DFT results

compound  space group  theory  result
Re<sub>3</sub>Pr<sub>2</sub>Si<sub>5</sub>  P4/mnc  r²SCAN  average Bader volume of Pr 19.1 Å^3; average Bader volume of Re 19.8 Å^3; average Bader volume of Si 15.4 Å^3
Zr6MnCu  I4/mmm  r²SCAN  average Bader volume of Zr 20.6 Å^3; average Bader volume of Mn 20.6 Å^3; average Bader volume of Cu 19.8 Å^3
In<sub>4</sub>Au<sub>3</sub>MgBa<sub>2</sub>  P-4m2  r²SCAN  average Bader volume of Ba 27.9 Å^3; average Bader volume of Mg 9.2 Å^3; average Bader volume of Au 31.2 Å^3; average Bader volume of In 27.3 Å^3
PdRbPSe<sub>4</sub>  I4/mcm  r²SCAN+rVV10  average Bader volume of Rb 27.6 Å^3; average Bader volume of Pd 25.0 Å^3; average Bader volume of P 15.2 Å^3; average Bader volume of Se 35.3 Å^3
MnCrB  C2/c  r²SCAN  average Bader volume of Cr 9.6 Å^3; average Bader volume of Mn 10.1 Å^3; average Bader volume of B 8.7 Å^3
Bi<sub>2</sub>Sc<sub>2</sub>Rb<sub>2</sub>S  I4/mmm  r²SCAN+rVV10  average Bader volume of Rb 32.1 Å^3; average Bader volume of Sc 12.5 Å^3; average Bader volume of Bi 56.1 Å^3; average Bader volume of S 26.9 Å^3
BiFr<sub>3</sub>F<sub>6</sub>  P2<sub>1</sub>/c  r²SCAN  average Bader volume of Fr 42.3 Å^3; average Bader volume of Bi 17.7 Å^3; average Bader volume of F 19.0 Å^3
U<sub>2</sub>ScCs<sub>3</sub>Se<sub>6</sub>  C2/m  r²SCAN+rVV10  average Bader volume of Cs 37.0 Å^3; average Bader volume of Sc 11.5 Å^3; average Bader volume of U 22.9 Å^3; average Bader volume of Se 36.5 Å^3
V  Pm-3n  r²SCAN  average Bader volume of V 13.5 Å^3
SrInGa  C2/m  r²SCAN  average Bader volume of Sr 20.9 Å^3; average Bader volume of In 31.4 Å^3; average Bader volume of Ga 27.6 Å^3
Ag3Zn  C2/m  r²SCAN  average Bader volume of Ag 17.4 Å^3; average Bader volume of Zn 13.9 Å^3
Ni<sub>3</sub>FeZr<sub>2</sub>  R-3m  r²SCAN  average Bader volume of Zr 14.2 Å^3; average Bader volume of Fe 13.6 Å^3; average Bader volume of Ni 14.4 Å^3
FeBi<sub>2</sub>CaO<sub>6</sub>  R3  r²SCAN+U  average Bader volume of Ca 11.6 Å^3; average Bader volume of Bi 17.7 Å^3; average Bader volume of Fe 8.1 Å^3; average Bader volume of O 14.1 Å^3
GeIrO4  Cmmm  r²SCAN  average Bader volume of Ge 6.4 Å^3; average Bader volume of Ir 11.7 Å^3; average Bader volume of O 10.6 Å^3
PtI<sub>3</sub>Br  Cc  r²SCAN+rVV10  average Bader volume of Pt 18.1 Å^3; average Bader volume of I 37.0 Å^3; average Bader volume of Br 35.3 Å^3
NpCsBr<sub>4</sub>  Cmcm  r²SCAN+U  average Bader volume of Cs 41.1 Å^3; average Bader volume of Np 22.3 Å^3; average Bader volume of Br 43.6 Å^3
Cu<sub>2</sub>ZrSc<sub>3</sub>  P4/mmm  r²SCAN  average Bader volume of Sc 12.7 Å^3; average Bader volume of Zr 30.9 Å^3; average Bader volume of Cu 23.2 Å^3
Ag4Au5In  P4/mmm  r²SCAN  average Bader volume of Ag 16.0 Å^3; average Bader volume of Au 20.1 Å^3; average Bader volume of In 16.1 Å^3
BiAu<sub>3</sub>Ca  Cmcm  r²SCAN  average Bader volume of Ca 14.0 Å^3; average Bader volume of Au 26.1 Å^3; average Bader volume of Bi 24.7 Å^3
TcSrBaO<sub>4</sub>  I4mm  r²SCAN  average Bader volume of Ba 22.2 Å^3; average Bader volume of Sr 17.1 Å^3; average Bader volume of Tc 10.2 Å^3; average Bader volume of O 13.4 Å^3
AlAg<sub>2</sub>GeSe<sub>4</sub>  I-4  r²SCAN+rVV10  average Bader volume of Ag 23.4 Å^3; average Bader volume of Al 6.5 Å^3; average Bader volume of Ge 19.7 Å^3; average Bader volume of Se 32.6 Å^3
AlMnHf  Amm2  r²SCAN  average Bader volume of Hf 16.5 Å^3; average Bader volume of Mn 17.5 Å^3; average Bader volume of Al 15.7 Å^3
Pt<sub>6</sub>Pd<sub>5</sub>Mg  Immm  r²SCAN  average Bader volume of Mg 5.0 Å^3; average Bader volume of Pd 14.5 Å^3; average Bader volume of Pt 17.3 Å^3
SnEuBr<sub>4</sub>  R-3m  r²SCAN+rVV10  average Bader volume of Eu 21.0 Å^3; average Bader volume of Sn 24.1 Å^3; average Bader volume of Br 40.1 Å^3
Hf<sub>4</sub>C<sub>2</sub>O  C2/m  r²SCAN  average Bader volume of Hf 15.0 Å^3; average Bader volume of C 13.1 Å^3; average Bader volume of O 10.9 Å^3
Ru<sub>2</sub>Sr<sub>2</sub>Ge<sub>2</sub>C  C2/m  r²SCAN  average Bader volume of Sr 18.9 Å^3; average Bader volume of Ru 20.9 Å^3; average Bader volume of Ge 24.7 Å^3; average Bader volume of C 14.2 Å^3
GaZr6N4  Cmcm  r²SCAN  average Bader volume of Ga 24.0 Å^3; average Bader volume of Zr 13.7 Å^3; average Bader volume of N 12.8 Å^3
Sr<sub>2</sub>CaAs<sub>2</sub>O<sub>8</sub>  R-3m  r²SCAN  average Bader volume of Sr 15.9 Å^3; average Bader volume of Ca 13.0 Å^3; average Bader volume of As 7.3 Å^3; average Bader volume of O 14.6 Å^3
Mg2MnIr5B2  P4/mbm  r²SCAN  average Bader volume of Mg 5.1 Å^3; average Bader volume of Mn 9.5 Å^3; average Bader volume of Ir 19.4 Å^3; average Bader volume of B 6.3 Å^3
Ga<sub>3</sub>AuMg<sub>3</sub>Ge<sub>2</sub>  P-62m  r²SCAN  average Bader volume of Mg 6.6 Å^3; average Bader volume of Au 28.1 Å^3; average Bader volume of Ga 18.2 Å^3; average Bader volume of Ge 30.8 Å^3
HfTl<sub>2</sub>Br<sub>4</sub>F<sub>2</sub>  C2/m  r²SCAN+rVV10  average Bader volume of Tl 30.4 Å^3; average Bader volume of Hf 11.5 Å^3; average Bader volume of Br 33.4 Å^3; average Bader volume of F 16.4 Å^3
La<sub>4</sub>SrN<sub>5</sub>  Immm  r²SCAN  average Bader volume of Sr 17.7 Å^3; average Bader volume of La 20.0 Å^3; average Bader volume of N 17.6 Å^3